With r2SCAN+U+rVV10, without spin-orbit coupling, over all directions, we obtain for FeTbO3 [Pnma] a me* of 3.49 mₑ.

With r2SCAN, we obtain for TbNaO2 [I41/amd] a me* of 0.43 mₑ.

Calculations on monoclinic TaLaO4 [P21/c] with r2SCAN+rVV10 yield a me* of 1.19 mₑ.

Calculations on Mg4Bi2O9 [P-3c1] with r2SCAN, without spin-orbit coupling, over all directions yield a me* of 0.35 mₑ.

With HSE06 with spin-orbit coupling where it matters, over all directions, we obtain for thoreaulite (Ta2SnO6) a me* of 2.29 mₑ.

Calculations on SrCaSn [Pnma] with r2SCAN, over all directions yield a me* of 0.26 mₑ.

With r2SCAN+rVV10, we obtain for MoCa3O6 [R-3] a me* of 2.40 mₑ.

With HSE06 with spin-orbit coupling where it matters, over all directions, we obtain for Pb3Ti2O7 [I4/mmm] a me* of 0.71 mₑ.

In the lab, Ga2O3 (C2/m) shows an electron mass of 0.28 m_e (β, single crystal, approximate). Calculations on β-Ga2O3 with HSE06 with spin-orbit coupling where it matters, over all directions yield a me* of 0.28 mₑ.

Calculations on Ag2InGaO4 [P2/m] with r2SCAN, without spin-orbit coupling, over all directions yield a me* of 0.34 mₑ.

Calculations on MgCdZn2S4 [I-42m] with r2SCAN+rVV10 yield a me* of 0.22 mₑ.

With HSE06 with spin-orbit coupling where it matters, over all directions, we obtain for Th2AsON [P3m1] a me* of 0.77 mₑ.

Calculations on Zn4SrO5 [P3m1] with r2SCAN, without spin-orbit coupling, over all directions yield a me* of 0.38 mₑ.

With r2SCAN, we obtain for GaNbO3 [C2/m] a me* of 1.52 mₑ.

Calculations on Dy2TeS2 [Immm] with r2SCAN, without spin-orbit coupling, over all directions yield a me* of 0.43 mₑ.

Calculations on nordenskiöldine (CaSnB2O6) with HSE06 with spin-orbit coupling where it matters, over all directions yield a me* of 0.70 mₑ.